Calculated properties

r²SCAN predicts that Ag2CdSnTe3Se (Cm) has a formation energy of -0.3 eV/atom.